Computed values

cubic osmium monosilicide (Pm-3m, cubic), isolated [100] wire in vacuum, 0.57 nm in diameter,, Os3Si3 per period, 6 atoms in total / DFT-r2SCAN / N_broken/N_bulk for bonds no longer than 3.05 Å in the ideal cut 43 % / proportion of under-coordinated atoms in the unrelaxed, as-cut geometry 100 %
the aqueous cleavage of the Ge-O bond of Ge(OH)3-OSiH3 (a cluster model of SiGe's oxide) by HF2⁻, no further explicit waters, etchant at 1 mol/L, associative path / ωB97M-V/SMD//B3LYP-D4 (remark: this method missed its lab check; the change with temperature is unreliable; with so few waters the barrier may be far off) / Δ‡G at 80 °C (greatest increase from the reactants or any preceding local minimum) 30.2 kJ/mol / log10 of the reaction rate per bond in 1/s from the Eyring equation at 80 °C with 1 M etchant 8.4
otherwise clean AlN(10-10), reaction NH3(g) + Cl* → NH2* + HCl(g) (exchange with a surface group; the molecule's H atom bonds to the surface group's Cl atom, and the rest of the molecule stays on the surface) at a surface Al atom, a neighbouring N bears H, 1.23 nm² cell / RPBE//r²SCAN+rVV10 (remark: not checked against measurements) / reactant adsorption energy (negative if bound) -1.54 eV / ΔE_rxn (separated reactants → separated products) 1.35 eV / reaction energy from isolated reactants to adsorbed products (before desorption) 1.02 eV / energy change on desorption of the product molecule (adsorbed → gas) 0.33 eV
4H-silicon carbide, Au(Si) defect, 4H polytype, charge -2, spin 1/2, on the hexagonal site of Si, about Cs symmetry, nucleus: Si with 4 C at 1.80 to 1.91 Å, 3.07 Å from the atom with the most spin, mean of 2 alike / DFT-HSE06 (remark: the isotropic part lacks core polarization) / ²⁹Si HFC Axx (principal value of smallest magnitude) -12.2 MHz / ²⁹Si hyperfine parameter A2 (principal values ordered by magnitude) -12.3 MHz / largest-magnitude principal value of the ²⁹Si hyperfine tensor -14.1 MHz
bulk BP (F-43m) in which Si substitutes for 3.12% of the B (N_Si = 1.3×10²¹ cm⁻³), periodic charge-neutral doping, pristine r2SCAN lattice constants, SOC not included / DFT-r2SCAN (remark: not checked against measurements) / electron Fermi energy (EF − Ec) with the donors replaced by host atoms and their electrons compensated by jellium 0.305 eV
amorphous In2O3, In atom (bonded to 5 O; to 6 O without the defect; 2.36 Å from the defect) at an O vacancy holding one H (charge +1; as H on metal; the missing O was bonded to 4 In; nearest metals In at 2.1 Å, In at 2.1 Å, In at 2.4 Å, In at 2.5 Å and In at 3.5 Å) / HSE06 on r²SCAN geometries (remark: such values missed their lab check, which had only other elements; a learned potential made the glass; the sign means little, as η is near 1) / ¹¹⁵In quadrupolar coupling constant C_Q 134 MHz
protonolysis reaction SiH2I2(g) + CH3CH2OH(g) → SiHI2OCH2CH3(g) + H2(g) / PW6B95-D3(BJ)//ωB97X-D3(BJ) / ΔHr(T = 298 K) -102.8 kJ/mol
α-alumina, V(Al)–Ca(Al) complex, global-minimum configuration found for each charge state / DFT-HSE06 (remark: the supercell may bias an open shell's anisotropy; not checked against measurements) / (-2/-3) charge transition level above the VBM at -1.5% hydrostatic volume change 2.468 eV / (-2/-3) charge transition level above the VBM at +1.5% hydrostatic volume change 2.385 eV / Fermi level above EV at which the stable charge state changes between -2 and -3, with -2% biaxial strain in the (001) plane 2.533 eV / Fermi level above EV at which the stable charge state changes between -2 and -3, with +2% biaxial strain in the (001) plane 2.130 eV / ε(-2/-3) − E_VBM for the lowest-energy orientation under [100] uniaxial stress at -1% strain 2.458 eV / ε(-2/-3) − E_VBM for the lowest-energy orientation under [100] uniaxial stress at +1% strain 2.402 eV
quartz (silica) (P3221, trigonal), S(O)–N(O) complex, charge 0, spin 1/2, about C1 symmetry, nucleus: O with 2 Si at 1.60 to 1.61 Å, 5.37 Å from the atom with the most spin / PBEsol on HSE06 geometries / isotropic ¹⁷O HFCC -2.27 MHz / anisotropic part b of the ¹⁷O hyperfine interaction (A∥ = a_iso + 2b) -2.39 MHz / ¹⁷O quadrupole coupling constant -5.06 MHz / Voronoi atomic spin population ρ 0.015 electrons
adsorbed Al(C2H5)3 on iPr-amd-precovered (0.6 nm⁻²) Al/Ni-terminated NiAl(110), 1.64 nm² cell, iPr-amd: N,N'-diisopropylacetamidinate / optB88-vdW//rev-vdW-DF2 (remark: the same calculation in rev-vdW-DF2 missed its lab check on clean surfaces; the clean surface's cell may differ in width) / ΔΔE_ads vs. clean surface (positive = weaker binding) -0.18 eV
interstitial O near the interface of amorphous HfO2 on amorphous InGaZn4O7, 1.0 Å into the amorphous InGaZn4O7 from interface 2, bonded to 2 O at charge +2, bonded to 2 Hf + 1 Zn at charge -2, Fermi level at the VBM of amorphous InGaZn4O7, against O2 molecules / DFT-HSE06 (remark: one site in one model; the defect moves or rebonds away from this site; not checked against measurements) / formation energy, charge state 0 0.74 eV
Ru(0001) with hcp-site O at one-quarter-monolayer coverage in a (2×2) arrangement, band of the Ru-O stretch of O bonded to three Ru and Si (one mode per cell) at the reacting site after the step SiMe3(NMe2) → SiMe3* + NMe2*, 1.0 nm² per periodic cell / r²SCAN+rVV10 (remark: the product may have lower forms) / average length of the stretching bonds 2.170 Å / axial component of the bond's Cartesian interatomic force constant 3.0 eV/Å² / band composition (share of the assigned motion) 68 %
amorphous Ga-Zn-O with Ga:Zn = 5:1, O atom (bonded to 2 Ga and 1 Zn; 2.77 Å from the defect) at interstitial H (charge +1; as a hydroxyl; nearest metals Ga at 2.5 Å, Ga at 2.6 Å, Ga at 2.6 Å, Ga at 2.7 Å and Ga at 3.3 Å) / HSE06 on r²SCAN geometries (remark: such values missed their lab check; a learned potential made the glass; includes a lasting rearrangement of the glass) / ¹⁷O quadrupole coupling C_Q (eQV_zz/h) -3.64 MHz
an O vacancy with 2 N in place of 2 O beside it near the interface of amorphous HfO2 on amorphous In3GaZn2O8, 0.1 Å into the amorphous HfO2 from interface 1 / DFT-HSE06 (remark: one site in one model; the glass itself may hold the carrier; involves a charge at which two N have bonded as N2 or its anion; the defect moves or rebonds away from this site; this method missed its lab check) / trap energy ET − EV for the +6/+5 transition, with respect to the a-In3GaZn2O8 valence band 1.47 eV / trap energy ET − EV for the +5/+3 transition, with respect to the a-In3GaZn2O8 valence band 1.51 eV
amorphous In-Ga-Zn oxide (In:Ga:Zn = 5:1:6), O atom (bonded to 3 In and 1 Zn; 2.58 Å from the defect) at an O vacancy holding one H (charge -1; as H on metal; the missing O was bonded to 2 In and 1 Ga; nearest metals Ga at 1.6 Å, In at 1.7 Å, In at 2.4 Å, Zn at 3.3 Å and Zn at 3.7 Å) / LAK on r²SCAN geometries (remark: such values missed their lab check; a learned potential made the glass; it may ionize in a larger cell; metals trap two of the electrons, and in HSE06 such forms are almost never as stable as charge +1) / ¹⁷O quadrupole coupling C_Q (eQV_zz/h) 3.43 MHz
O_i near the SiO2/4H-SiC(1-100) interface, 4H-SiC side of interface 2, 5.5 Å deep, C_1Si_1 in the 0 state, Si_4 in the -2 state / DFT-r2SCAN (remark: one site in one model; shallow levels aren't counted; its depth differs with its charge) / equilibrium charge state for EF = E_VBM of 4H-SiC 0.00 e / stable charge state at the CBM of 4H-SiC -2 e
amorphous 1:4:1 indium-gallium-zinc oxide, Ga atom (bonded to 4 O; to 5 O without the defect; 3.92 Å from the defect) at interstitial H (charge -1; as a hydroxyl; nearest metals Zn at 2.4 Å, Ga at 2.4 Å, Ga at 2.4 Å, Ga at 2.5 Å and Ga at 2.7 Å) / DFT-r2SCAN (remark: not checked against measurements; a learned potential made the glass; metals trap two of the electrons, and in HSE06 such forms are almost never as stable as charge +1; includes a lasting rearrangement of the glass; without the cell's charged background, about 0.2 eV higher per unit of positive charge; with the core hole its sign may differ) / Ga 1s binding energy shift without final-state effects, relative to the Ga average in the defect-free film -0.06 eV / initial-state Ga 1s core-level binding energy shift relative to the same atom in the defect-free structure 0.38 eV
W-substituted R3m InGaZnO4 (Ga-site fraction 4%, dopant density 4.9×10²⁰ cm⁻³), Ga and Zn on distinct layers, neutral supercell dopants, host r2SCAN lattice constants, 3m site symmetry, SOC neglected / LAK on r²SCAN geometries (remark: not checked against measurements; another form is close in energy, and other methods may prefer it) / band-center energy of the second-lowest W d level in the minority-spin conduction band, referenced to the VBM 4.90 eV / bottom of the second-lowest minority-spin W d level in the conduction band above the valence band edge 4.83 eV / upper edge of the second-lowest spin-minority W d level lying in the CB, above E_VBM 4.97 eV / occupation of the second-lowest minority-spin W d level in the CB 0.0 % / on-site W weight of the 2nd-lowest minority-spin W d state in the CB 62 %
amorphous Ga-Zn-O with Ga:Zn = 1:2, O atom (bonded to 1 Ga and 2 Zn; to 2 Ga and 1 Zn without the defect; 3.77 Å from the defect) at interstitial H (charge -1; as a hydroxyl; nearest metals Zn at 2.2 Å, Zn at 2.4 Å, Zn at 2.5 Å, Zn at 2.6 Å and Zn at 2.7 Å) / LAK on r²SCAN geometries (remark: such values missed their lab check; a learned potential made the glass; metals trap two of the electrons, and in HSE06 such forms are almost never as stable as charge +1; includes a lasting rearrangement of the glass; the sign means little, as η is near 1) / ¹⁷O quadrupole coupling C_Q (eQV_zz/h) -4.52 MHz
amorphous In-Zn oxide (In:Zn = 1:1), Zn atom (neighbours O at 1.87, 1.87 and 1.93 Å; nearest metal In at 3.04 Å; 2.4 Å from the defect) at an O vacancy (charge +2; the missing O was bonded to 2 In and 2 Zn; nearest metals Zn at 2.4 Å, In at 2.5 Å, Zn at 2.7 Å, In at 2.8 Å and Zn at 2.9 Å) / HSE06 ΔSCF on r²SCAN geometries (remark: not checked against measurements; a learned potential made the glass; without the cell's charged background, about 0.2 eV higher per unit of positive charge) / Zn 2p core-level binding energy shift relative to the Zn average in the defect-free film 1.01 eV
Cl-terminated Ge(001)-(2×1), reaction SiH2Cl2(g) + Cl* → H* + SiHCl3(g) (exchange with a surface group; the two bonds swap partners) at a surface Sn atom next to Ge, in-plane supercell area 2.56 nm² / transition-state theory on ωB97M-V//r²SCAN+rVV10 with a CCSD(T) cluster correction (remark: not checked against measurements) / common logarithm of the barrier-crossing frequency per free site, in s⁻¹, from the gas at 1 Torr and 300 °C -9.9 / common logarithm of the barrier-crossing frequency per free site, in s⁻¹, from the gas at 1 Torr and 400 °C -8.3 / common logarithm of the barrier-crossing frequency per free site, in s⁻¹, from the gas at 1 Torr and 500 °C -7.0 / log10 of the rate coefficient in s⁻¹ for crossing the barrier out of the adsorbed state at 300 °C -0.8 / log10 of the rate coefficient in s⁻¹ for crossing the barrier out of the adsorbed state at 400 °C 1.1 / log10 of the rate coefficient in s⁻¹ for crossing the barrier out of the adsorbed state at 500 °C 2.5
Si0.75Ge0.25(001) channel strained to Si with HfO2/SiO2 as gate dielectric, Si atom (bonded to 1 H at 1.48 Å, 2 Si at 2.33 Å and 1 Ge at 2.38 Å; bonded to the added H; 1.6 Å into the Si0.75Ge0.25 from the Si0.75Ge0.25/SiO2 interface at the channel's upper face) at a Si vacancy with added 3 H (charge +1; 2.9 Å into the Si0.75Ge0.25 from the Si0.75Ge0.25/SiO2 interface at the channel's upper face) in a stack / PBEsol ΔSCF on HSE06 geometries (remark: atoms' shifts narrowly missed their lab check; one small model of the interface; the alloy is an ordered stand-in; the frozen core made Si's shifts 12% too large in test molecules) / Si 2p BE shift (reference: mean line position inside defect-free Si0.75Ge0.25) -0.09 eV / initial-state Si 2p CLS vs. the mean line of the defect-free Si0.75Ge0.25 interior -0.22 eV / Si 2p CLS, final-state term (zero at the mean line inside defect-free Si0.75Ge0.25) 0.13 eV
interstitial Cl in non-crystalline Ga2O3, mean over 3 sites with 1 Ga around the defect's anion / DFT-HSE06 (remark: a learned potential made the glass; not checked against measurements; a lower hop is often missed; one hop doesn't show how mobile it is) / minimum single-hop activation energy for Cl migration, q = -1 1.30 eV
monoclinic hafnium oxide (P21/c, monoclinic), Sn(Hf)–Lu(Hf) complex, global-minimum configuration found for each charge state / HSEsol (remark: the supercell may bias an open shell's anisotropy; not checked against measurements) / lowest eigenvalue of the elastic dipole tensor in charge state 0 (positive for lattice expansion) 4.4 eV / intermediate eigenvalue of the elastic dipole tensor in charge state 0 (positive for lattice expansion) 9.6 eV / elastic dipole tensor, max. principal value (q = 0, > 0 for expansion) 13.0 eV